Calculated properties

r²SCAN+D3(BJ) gives ZnHfN2 (I-42d) (+2.4% biaxial strain in the (001) plane) (remark: without LO-TO splitting) a highest Γ-point phonon frequency of 745 cm-1.
SG4 predicts that CdY2Ag (P4/mmm) (remark: without LO-TO splitting) has a highest Γ-point phonon frequency of 147 cm-1.